{"formula": "Mg2PN3", "sg": "Cmc21", "case": "Ga substituting for P, 1 in 6", "xc": "PBEsol+SOC", "remark": "doubtful: the moment doesn't fit the electron count, so bands are partly filled on this k-mesh", "net spin moment of the cell [μB]": 1.646, "largest spin moment on one atom [μB]": 0.235, "largest orbital moment on one atom, in size [μB]": 0.001}
{"formula": "In2Hf", "sg": "Cmmm, #65", "xc": "rMS-RPBEl", "remark": "doubtful: it includes the strain energy of another functional's geometry", "energy of formation [eV per atom]": -0.19}